ZnGaAlAs2Se (space group No. 156), light: 638, lifetime: 1, gap: G0W0, bands: semilocal by a photovoltaic cell's simulation (drift-diffusion, with G0W0's gap and AMSET on r2SCAN's bands) → cell efficiency under the laser at 638 nm 0.00 %
CdZnSi2As4 (space group No. 82), light: 638, lifetime: 1, gap: HSE06, bands: semilocal by a photovoltaic cell's simulation (drift-diffusion, with HSE06's gap and AMSET on r2SCAN's bands) → cell efficiency under the laser at 638 nm 51.2 %, open-circuit voltage under the laser at 638 nm 1.21 V, short-circuit current per watt under the laser at 638 nm 501 mA/W, fill factor under the laser at 638 nm 85 %
copper magnesium indium selenide (CuMg2InSe4) (space group No. 121), light: 638, lifetime: 1, gap: HSE06, bands: semilocal by a photovoltaic cell's simulation (drift-diffusion, with HSE06's gap and AMSET on r2SCAN's bands) → cell efficiency under the laser at 638 nm 51.7 %, open-circuit voltage under the laser at 638 nm 1.35 V, short-circuit current per watt under the laser at 638 nm 501 mA/W, fill factor under the laser at 638 nm 76 %
Sr4PbTe5 (space group I4/m), light: 638, lifetime: 1, gap: HSE06, bands: semilocal, shift: -0.12 by a photovoltaic cell's simulation (drift-diffusion from r2SCAN+rVV10 and HSE06, with an input set by hand) (remark: with an input set by hand) → cell efficiency under the laser at 638 nm 54.0 %, open-circuit voltage under the laser at 638 nm 1.23 V, short-circuit current per watt under the laser at 638 nm 513 mA/W, fill factor under the laser at 638 nm 85 %